First-principles data

| compound | space group | case | method | remark | result |
|---|---|---|---|---|---|
| amorphous InGaZnO4 generated with a cooling rate of 3 K/ps | - | Ga atom (neighbours O at 1.82, 1.84 and 1.88 Å; H at 1.63 Å; nearest metal In at 2.89 Å; 1.63 Å from the defect) at interstitial H (charge -1; as H on metal; nearest metals Ga at 1.6 Å, In at 2.1 Å, Zn at 2.6 Å, Zn at 3.2 Å and Zn at 3.3 Å) | LAK ΔSCF on r²SCAN geometries | not checked against measurements; a learned potential made the glass; usually not the lowest form at this charge; includes a lasting rearrangement of the glass; without the cell's charged background, about 0.2 eV higher per unit of positive charge | EB(Ga 2p) − ⟨EB(Ga 2p, defect-free film)⟩ -0.09 eV |
| Ga2O3 with an amorphous structure | - | Ga atom (neighbours O at 1.90, 1.93, 1.99, 2.04, 2.07 and 2.20 Å; nearest metal Ga at 2.80 Å), defect-free, quenched sample 4 | LAK ΔSCF on r²SCAN geometries | not checked against measurements; a learned potential made the glass | EB(Ga 2p) − ⟨EB(Ga 2p, defect-free film)⟩ -0.08 eV |
| a-HfO2/a-InGaZnO4 stack | - | Ga atom (bonded to 4 O at 1.79 to 1.88 Å; 1.1 Å into the amorphous InGaZnO4 from the interface) in a stack | r²SCAN ΔSCF on HSE06 geometries | atoms' shifts narrowly missed their lab check; one small model of the interface | EB − ⟨EB⟩ for Ga 2p (average taken inside the amorphous InGaZnO4) -0.19 eV |
| wurtzite GaN | P63mc | vacancy of Ga next to a vacancy of N, charge -2, atom: Ga with 3 N at 1.96 to 1.99 Å, 1.8 Å from the defect | PBEsol ΔSCF on r²SCAN geometries | such values missed their lab check, which had only other elements | Ga 2p core-electron binding energy shift (ΔCEBE) relative to the pristine lattice -0.51 eV |